Computed values

## α-cristobalite SiO2(101) surface with 4.9 single silanol groups per nm², band of the O-H stretch of OH bonded to Si (one mode per cell) at the reacting site after the step O-H* + Hf(OMe)4 → O-Hf(OMe)3* + MeOH, 1.6 nm² per periodic cell
PBEsol results
remark: not checked against measurements; the product may have lower forms; rough, from few k-points
infrared band strength per cell, summed over the two in-plane axes: 150 km/mol

## (2×1) reconstruction of clean Si(001), band of the rock of PH2 bonded to Si (one mode per cell) at the reacting site after the step PH3(g) → PH2* + H* (at the two atoms of one dimer (bare Si and bare Si)), 2.4 nm² per periodic cell
rev-vdW-DF2 results
remark: not checked against measurements; the product may have lower forms
infrared intensity I_⊥ (per cell, field perpendicular to the surface plane): 2.4 km/mol

## β-Si3N4(0001) with 6.0 NH2 and 6.0 NH per nm², band of the rock of NH2 bonded to N (mixed with the bend of NH bonded to Mo and N; one mode per cell) at the reacting site after the step N-MoF5* + N2H4 → N-MoF4(NHNH2)* + HF (earlier: MoF6 binds at N-H and loses F as HF; one surface proton had also moved), 1.5 nm² cell
r²SCAN+rVV10 results
remark: not checked against measurements; the product may have lower forms
infrared intensity I_⊥ (per cell, field perpendicular to the surface plane): 18 km/mol